With DFT-PBEsol, we obtain for Ti₂CO(110) in I4₁/amd (6.0-Å-thick slab) a surface energy per unit area of 2.9 J m⁻².
With DFT (LDA), we obtain for Co₅Te₆(10-11) in R-3 (16.2-Å-thick slab) (remark: doubtful: it includes the strain energy of another functional's geometry) a surface energy per unit area of 0.8 J m⁻².
Calculations on the (010) surface of SnGeTe2 in Cm (4.3 Å film) with DFT-r2SCAN yield a surface energy per unit area of 0.2 J m⁻².
With DFT (LDA), we obtain for the (0001) surface of Ni3Ge2 in R-3m (12.2 Å film) (remark: doubtful: it includes the strain energy of another functional's geometry) a surface energy per unit area of 1.9 J m⁻².
With SOGGA, we obtain for AgAl₇(11-20) in R-3m (4.3-Å-thick slab) (remark: doubtful: it includes the strain energy of another functional's geometry) a surface energy per unit area of 1.3 J m⁻².
Calculations on Mg₃Hf₂TiN₆(100) in C2/m (13.2-Å-thick slab) with DFT-r2SCAN yield a surface energy per unit area of 1.2 J m⁻².
Calculations on Ti₂Co₃Al₂(11-20) in R3m (6.9-Å-thick slab) with DFT-PBEsol (remark: doubtful: the cells may differ in a second way, such as a distortion that only some of them made, so their differences needn't come from the stated change) yield a surface energy per unit area of 1.7 J m⁻².
With r2SCAN+D3(BJ)+SOC, we obtain for KZrF₅(001) in Immm (13.7-Å-thick slab) (remark: doubtful: it includes the strain energy of another functional's geometry) a surface energy per unit area of 0.2 J m⁻².
Calculations on YFe₂BSi(100) in I4mm (3.7-Å-thick slab) with DFT-HSE06 (remark: doubtful: it includes the strain energy of another functional's geometry) yield a surface energy per unit area of 1.8 J m⁻².
With MACE-MPA-0 (machine-learned potential), we obtain for ScAu₂Si(001) in Cmcm (10.4-Å-thick slab) a surface energy per unit area of 1.3 J m⁻².
With LDA+SOC, we obtain for Mg₄Pt₂Ag(10-11) in R-3m (11.5-Å-thick slab) a surface energy per unit area of 1.4 J m⁻².
Calculations on VW₈Mo₄(10-11) in R-3m (7.6-Å-thick slab) with DFT-PBEsol yield a surface energy per unit area of 3.9 J m⁻².
With DFT-r2SCAN, we obtain for HfFePtAl(110) in F-43m (10.9-Å-thick slab) a surface energy per unit area of 1.8 J m⁻².
With TM, we obtain for ordered In₀.₅Ga₁.₅NAs(11-20) in P3m1 (3.6-Å-thick slab) (remark: doubtful: it includes the strain energy of another functional's geometry) a surface energy per unit area of 0.1 J m⁻².
With DFT-HSE06, we obtain for Zr₅Te₄(001) in I4/m (3.8-Å-thick slab) (remark: doubtful: it includes the strain energy of another functional's geometry) a surface energy per unit area of 1.1 J m⁻².
Calculations on the (001) surface of TmSb in Fm-3m (12.2 Å film) with DFT-PBEsol yield a surface energy per unit area of 0.6 J m⁻².
With DFT-r2SCAN, we obtain for the (110) surface of V2RhPd2 in I4/mmm (3.8 Å film) a surface energy per unit area of 2.3 J m⁻².
Calculations on La₃Au₂Ag₃(10-10) in P-62m (19.3-Å-thick slab) with DFT-HSE06 (remark: doubtful: it includes the strain energy of another functional's geometry) yield a surface energy per unit area of 1.1 J m⁻².
With DFT-PBEsol, we obtain for SnN₂(001) in Pa-3 (12.7-Å-thick slab) a surface energy per unit area of 1.5 J m⁻².
Calculations on Rh₂NiAl(110) in Fm-3m (4.2-Å-thick slab) with r2SCAN+SOC yield a surface energy per unit area of 2.1 J m⁻².
With SevenNet-l3i5 (machine-learned potential), we obtain for FePd₈(110) in I4/mmm (11.6-Å-thick slab) a surface energy per unit area of 1.3 J m⁻².
With TM, we obtain for AlGeP(11-20) in P3m1 (7.8-Å-thick slab) (remark: doubtful: it includes the strain energy of another functional's geometry) a surface energy per unit area of 1.1 J m⁻².
With DFT-PBEsol, we obtain for ZrVAg(100) in P4/nmm (10.7-Å-thick slab) a surface energy per unit area of 2.0 J m⁻².
With DFT-r2SCAN, we obtain for monoclinic AlNbO₄(001) (12.3-Å-thick slab) a surface energy per unit area of 0.9 J m⁻².